Simulation summary

Compound, System, Functional, Remark, Core-level Si 2p3/2 binding-energy shift (relative to Si bonded to C and 3 Cl in gaseous Si(nPr)Cl3) [eV]
amorphous SiO₂ surface with OH at an areal density of 4.1 nm⁻², "Si atom (in C3H8ClOSi; bonded to O, C and Cl, and to O of the surface) of the adsorbed product of the step O-Si(nPr)Cl2* + H2O → O-Si(nPr)Cl(OH)* + HCl (earlier: Si(nPr)Cl3 binds at O-H and loses Cl as HCl), θ = 0.69 nm⁻²", HSE06 ΔSCF on r²SCAN+rVV10 geometries, "not checked against measurements; one small patch, and a learned potential made the glass; the surface is metastable, as it has a lower form; the product may have lower forms", -0.84